DFT results

Fr2CsK3I6 [C2/m] by GGA-PBEsol → min. optical phonon freq. at Γ (imag. as negative) 28.80 cm-1, ⟨ε∞⟩ 2.976, directionally averaged long-wavelength refractive index 1.725
Ba4MgS5 [R-3m], on the lattice of Ba4MgSe5 by r²SCAN → min. optical phonon freq. at Γ (imag. as negative) -101.6 cm-1, ⟨ε∞⟩ 4.500, directionally averaged long-wavelength refractive index 2.121, Δn (ne − no) -0.002
GeSi8C [No. 160] by HSE → min. optical phonon freq. at Γ (imag. as negative) 74.58 cm-1
Cu2Bi2O2SSe [No. 99] by rVV10 → min. optical phonon freq. at Γ (imag. as negative) 42.41 cm-1
Bi2SSeTe [P21/m] by PET-OMat-S+D3(BJ) (machine-learned potential) → min. optical phonon freq. at Γ (imag. as negative) 40.19 cm-1
Y6Pd2LiHg3 [No. 107] by MACE-MPA-0 (machine-learned potential) → min. optical phonon freq. at Γ (imag. as negative) 43.77 cm-1
KSiH3 [No. 11] by PET-OMAD-S (machine-learned potential) → min. optical phonon freq. at Γ (imag. as negative) 69.28 cm-1
Na2ScO6Cl [R-3] by rVV10 → min. optical phonon freq. at Γ (imag. as negative) 97.38 cm-1
PbZnO2 [Pnma], at 8 GPa by B3LYP → min. optical phonon freq. at Γ (imag. as negative) 32.82 cm-1
RhPdO2 [R-3m], -3% uniaxial strain along [11-20], other dimensions held by PET-OMat-S (machine-learned potential) → min. optical phonon freq. at Γ (imag. as negative) 133.3 cm-1
SiH3I [No. 31] by DFT-LDA → min. optical phonon freq. at Γ (imag. as negative) 42.06 cm-1
ordered CaZn0.5Cd1.5GaAl [No. 5], sheared by +0.75% between the [001] and [010] axes by GGA-PBEsol → min. optical phonon freq. at Γ (imag. as negative) 48.51 cm-1
La2S2Se [Immm] by PET-OMat-S+D3(BJ) (machine-learned potential) → min. optical phonon freq. at Γ (imag. as negative) 48.20 cm-1, lattice thermal conductivity (κxx + κyy + κzz)/3 at 300 K 4.522 W/(m·K), mean κ_lat of the monoisotopic crystal at T = 300 K 4.554 W/(m·K)
KSc2NbO6 [C2/m] by r²SCAN → min. optical phonon freq. at Γ (imag. as negative) -115.8 cm-1
Ba2Sn3O8 [No. 12], (001) in-plane biaxial strain of -1.5% by r²SCAN → min. optical phonon freq. at Γ (imag. as negative) 91.67 cm-1
SrMg2P2 [No. 164], +1.6% uniaxial deformation along [0001] by GGA-PBEsol → min. optical phonon freq. at Γ (imag. as negative) 124.5 cm-1, lattice thermal conductivity (κxx + κyy + κzz)/3 at 300 K 6.223 W/(m·K), κL perpendicular to c at 300 K 6.684 W/(m·K), κL,c(300 K) 5.301 W/(m·K), mean κ_lat of the monoisotopic crystal at T = 300 K 6.302 W/(m·K)